First-principles data

Within r2SCAN meta-GGA, the sigma-phase Ta11Al4 (201) surface is found to have a work function of 3.95 eV.
the tetragonal TaV2W2Si10 (114) surface in I4/mmm, tetragonal was studied in r2SCAN meta-GGA, where its work function equals 4.11 eV.
the MoPt2-type WPt2 (015) surface was studied in r2SCAN meta-GGA, where its work function equals 5.35 eV.
the FeB-type YCu (012) surface was studied in r2SCAN meta-GGA, where its work function equals 3.16 eV.
the orthorhombic CaPtZn (130) surface in Cmcm, orthorhombic was studied in r2SCAN meta-GGA, where its work function equals 3.33 eV.
the orthorhombic ScRhSi2 (211) surface in Pnma, orthorhombic was studied in r2SCAN meta-GGA, where its work function equals 4.24 eV.
the monoclinic Ni5B2 (20-1) surface in C2/c, monoclinic (nonmagnetic calculation) was studied in DFT (PBEsol), where its work function equals 5.30 eV.
The (100) surface of Ti4ON4 in I4/m was studied in r2SCAN+rVV10, where its work function equals 3.90 eV.
Within r2SCAN meta-GGA, the monoclinic Ti5Te8 (20-1) surface in C2/m, monoclinic is found to have a work function of 4.16 eV.
Within r2SCAN meta-GGA, the tetragonal SrCu4Au8 (001) surface in I4/mmm, tetragonal is found to have a work function of 4.31 eV.
the cubic HfAl2 (110) surface in Fd-3m, cubic was studied in r2SCAN meta-GGA, where its work function equals 4.35 eV.
Within r2SCAN meta-GGA, the (10-10) surface of Y7Ag3 in P63mc is found to have a work function of 3.11 eV.
Within r2SCAN+rVV10, the rhombohedral AgSnTe2 (10-17) surface in R-3m, rhombohedral is found to have a work function of 4.69 eV.
Within r2SCAN meta-GGA, the tetragonal Pd5PbP (111) surface in P4/mmm, tetragonal is found to have a work function of 4.59 eV.
Within r2SCAN+rVV10, the orthorhombic ThWSi2 (210) surface in Pnma, orthorhombic is found to have a work function of 3.95 eV.
the tetragonal Th2In (201) surface in I4/mcm, tetragonal was studied in r2SCAN+rVV10, where its work function equals 3.46 eV.
Within r2SCAN meta-GGA, the monoclinic Mn3Ga4 (201) surface in C2/m, monoclinic is found to have a work function of 4.27 eV.
Within r2SCAN+D4, the (010) surface of ZrTe5 in Cmcm is found to have a work function of 4.40 eV.
the tetragonal ScZr2Si2 (201) surface in P4/mbm, tetragonal was studied in r2SCAN+rVV10, where its work function equals 4.10 eV.
The (114) surface of Cr3Ni12Zn in P4/mmm was studied in r2SCAN meta-GGA, where its work function equals 4.87 eV.
the rhombohedral Dy4Cu3Ga (01-18) surface in R-3m, rhombohedral was studied in r2SCAN meta-GGA, where its work function equals 3.41 eV.
Within r2SCAN meta-GGA, the tetragonal ordered W0.4Mo0.6 (110) surface in I4/mmm, tetragonal is found to have a work function of 4.69 eV.
the cubic Ta3Ga2N (310) surface in P4132, cubic was studied in DFT (PBEsol), where its work function equals 4.23 eV.
the monoclinic Sc2Zr2N3 (201) surface in C2/m, monoclinic was studied in r2SCAN meta-GGA, where its work function equals 3.23 eV.
The (107) surface of Ce2NiGa10 in I4/mmm was studied in r2SCAN meta-GGA, where its work function equals 4.30 eV.
the tetragonal Ta2Mo (110) surface in I4/mmm, tetragonal was studied in r2SCAN+rVV10, where its work function equals 4.82 eV.
The (10-2) surface of Mg6Ag3Cd in P21/m was studied in r2SCAN meta-GGA, where its work function equals 4.02 eV.
the cubic Ti6InBi (221) surface in Pm-3, cubic was studied in r2SCAN meta-GGA, where its work function equals 3.79 eV.
Within r2SCAN meta-GGA, the monoclinic NiCu4Al5 (31-3) surface in C2/m, monoclinic (nonmagnetic calculation) is found to have a work function of 4.66 eV.
Within r2SCAN+rVV10, the orthorhombic NiTiTe2 (010) surface in Cmce, orthorhombic (nonmagnetic calculation) is found to have a work function of 4.75 eV.
Within r2SCAN meta-GGA, the cubic V7Ge (210) surface in Pm-3, cubic is found to have a work function of 4.01 eV.
the cubic Er3InN (110) surface in Pm-3m, cubic was studied in r2SCAN meta-GGA, where its work function equals 2.81 eV.